Computed values

1. OH-terminated m-HfO$_{2}$(001) (7.6 bridging OH nm⁻²), surface O atom (bonded to 2 Hf, and to Hf of the adsorbate; 0.1 Å below the adsorbate-free surface's top heavy atom; O-Hf 2.15 to 2.21 Å, O-adsorbate Hf 2.00 Å) beside the adsorbed product of the step O-H* + (O)2Hf(NEtMe)2* → (O)3Hf(NEtMe)* + HNEtMe (earlier: Hf(NEtMe)4 binds at O-H and loses NEtMe as HNEtMe, then the grafted group loses NEtMe as HNEtMe to another O-H), surface coverage 0.95 nm⁻²: r2SCAN on r2SCAN+rVV10 geometries (remark: the product may have lower forms) Bader charge of O (ground state) -1.31 e, Bader charge of O (with the core hole, counting its charge) -0.79 e